Simulation summary

| formula | space group | functional | remark | result |
|---|---|---|---|---|
| WBaO₃ | Pm3̄m, No. 221 | RPA@r²SCAN | - | enthalpy of formation -2.54 eV per atom |
| Ga₂BAs₂Sb | Imm2, No. 44 | evGW@r²SCAN | - | computed Eg 1.36 eV |
| Cu2AlGaS4 | I-4 | PBEsol+U | - | average volume per atom 18.2 Å³ per atom |
| Zn₂Fe | Cmcm, No. 63 | PBEsol+DMFT | - | largest persistent d-electron local moment in the paramagnet 1.846 Bohr magnetons; largest instantaneous d-shell magnetic moment 2.316 Bohr magnetons; quasiparticle mass enhancement factor m*/mb 4.488 |
| Cs4SSe | R-3m | r2SCAN | - | enthalpy of formation -1.26 eV per atom |
| Au₂TiSc | P4/mmm, No. 123 | PBEsol | - | bulk modulus B 133 GPa |
| elemental tin (Sn) | Fm3̄m, No. 225 | LAK | doubtful | near-Fermi-level density of states (DOS, window half-width ≈ 0.4 eV) 0.472 states/eV per atom |
| InAl₃Te₄ | I4̄2m, No. 121 | HISS | - | average volume per atom 29.4 Å³ per atom |